First-principles data

We ran r²SCAN on chalcopyrite CdSiAs2 [I-42d] and found that its cell volume per atom is 23.9 A^3/atom. When zinc blende magnesium selenide (temperature: 300) is calculated with Boltzmann equation in r2SCAN, the r²SCAN-calculated mean κ$_{ph}$ at 300 K is 26.9 W/(m·K), the lowest directional κ$_{L}$ at 300 K (r2SCAN, phonon BTE) is 26.93 W/(m·K), the κ$_{L}$ anisotropy (max/min) at 300 K from the r²SCAN phonon BTE is 1.00, the r2SCAN BTE mode-averaged phonon linewidth normalized by frequency at 300 K is 0.74 % and the relative coherence contribution to the lattice thermal conductivity at 300 K (BTE, r2SCAN) is 0.65 %. When LiBe$_{2}$GaSe$_{4}$ [I-4] is calculated with DD-RSH-CAM with spin-orbit coupling, the calculated band-gap energy is 3.55 eV. We ran r2SCAN+rVV10 on the (11-21) surface plane of RbCuSe [P-6m2] (remark: may be polar) and found that its γ$_{surf}$ is 0.52 J m-2. When AlCrP$_{2}$O$_{2}$N$_{4}$ [P-1] (temperature: 300, grain: 20) is calculated with Boltzmann equation in r2SCAN (remark: without scattering by spins), the isotropic average of the lattice thermal conductivity tensor at 300 K (Boltzmann transport, r2SCAN meta-GGA) is 57.55 W/(m·K), the lowest directional κ$_{L}$ at 300 K (r2SCAN, phonon BTE) is 43.65 W/(m·K), the κ$_{L}$ anisotropy (max/min) at 300 K from the r²SCAN phonon BTE is 1.62 and the average lattice thermal conductivity at 300 K for a grain size of 20 nm (r2SCAN) is 11.5 W/(m·K). When CdInAsS [R3m] is calculated with r2SCAN+rVV10, the a-axis lattice thermal conductivity at 300 K (r2SCAN, phonon BTE) is 12.54 W/(m·K), the component of the lattice thermal conductivity tensor along b at 300 K (DFT-r2SCAN, BTE) is 12.54 W/(m·K), the κ$_{ph}$ ∥ c (300 K, BTE, r2SCAN) is 12.20 W/(m·K), the phonon mean free path at 50% cumulative lattice thermal conductivity at 300 K (BTE, r2SCAN) is 173.7 nm, the isotopically pure average lattice thermal conductivity at 300 K (r2SCAN, BTE) is 12.67 W/(m·K) and the 4ph scattering rate Γ$_{4ph}$ normalised by the total rate for heat-carrying modes at 300 K (BTE with r2SCAN force constants) is 30.2 %. We ran HSE06 on Li$_{5}$Ag$_{3}$Ti$_{4}$O$_{12}$ [C2/m] and found that its cell volume per atom is 10.5 A^3/atom. We ran HSE06 on tetraindium triselenide [Pnnm] and found that its calculated E$_{g}$ (direct) is 0.69 eV and its calculated band gap including spin-orbit coupling is 0.68 eV. Experiment gives In4Se3 (Pnnm) a band gap of 0.65 eV (approximate). When rhombohedral germanium telluride is calculated with strained cells' levels (r2SCAN, without spin-orbit coupling), the DP constant for holes is 3.7 eV. When L12 scandium trialuminide is calculated with r²SCAN, the density ρ is 3.06 g/cc, the E$_{hull}$ (compound itself excluded from the hull) is -83 meV atom⁻¹, the E$_{coh}$ is 4.18 eV atom⁻¹ and the Fermi-level density of states is 0.30 per eV per atom. When it is measured, the density is 3.032 g/cm³ (X-ray density). When schafarzikite-type MgSb$_{2}$O$_{4}$ (temperature: 900, bands: hse06, carriers: electrons, doping: 19) is calculated with strained cells' levels (r2SCAN, without spin-orbit coupling), the CBM deformation potential E$_{def}$ is 3.8 eV. We ran HSE06 on GaAlI$_{4}$ [Pna2$_{1}$] and found that its calculated E$_{g}$ (direct) is 3.67 eV. When YIn$_{11}$N$_{12}$ [Pmc2$_{1}$] is calculated with HSE06 with spin-orbit coupling where it matters, at 300 K, the density of states effective mass for electrons m$_{de}$ with the HSE06 hybrid functional is 0.12 m₀. We ran r²SCAN on Na2CaMg3Al2S8 [P1] and found that its density ρ is 2.06 g/cc, its E$_{hull}$ (compound itself excluded from the hull) is 53 meV atom⁻¹ and its E$_{coh}$ is 4.10 eV atom⁻¹. We ran r²SCAN on SrSi(BO$_{3}$)$_{2}$ [R-3] and found that its cell volume per atom is 10.2 A^3/atom. When bismuth telluroiodide [R-3m] (temperature: 300) is calculated with derived from AMSET without the carriers' screening of phonons (r2SCAN's bands fitted to HSE06's, with spin-orbit coupling), and from the phonons' Boltzmann equation (r2SCAN+rVV10), the ZT_max (n-type, T = 600 K, κ$_{ph}$ scaled from 300 K) is 0.25. We ran r2SCAN+rVV10 on MgAl$_{3}$NOF$_{12}$ [Cm] and found that its cell volume per atom is 13.1 A^3/atom. When LuIrSe$_{2}$S [Pnma] is calculated with HSE06+D3, the calculated E$_{g}$ (direct) is 1.86 eV and the density ρ is 9.97 g/cc. We ran vdW-DF-cx on Li$_{3}$BeC$_{2}$ [Cm] and found that its cell volume per atom is 11.0 A^3/atom. When Li8Sb [P-3m1] is calculated with r²SCAN, the formation energy from the elements is -0.31 eV atom⁻¹. We ran strained cells' stresses (r2SCAN+rVV10) on GeSbTe [Pnna] (temperature: 600, bands: hse06, carriers: electrons, doping: 19) and found that its longitudinal elastic modulus (AMSET input) is 41 GPa. When the (11-20) surface of BeGaBO4 [R-3] is calculated with r²SCAN, the γ$_{surf}$ is 1.03 J m-2. When CaRh$_{2}$Si$_{2}$ [I4/mmm] is calculated with PBEsol, the formation energy from the elements is -1.02 eV atom⁻¹. When Mg$_{2}$Zr$_{5}$O$_{12}$ [P-1] is calculated with DD-RSH-CAM with spin-orbit coupling, the calculated band-gap energy is 6.90 eV.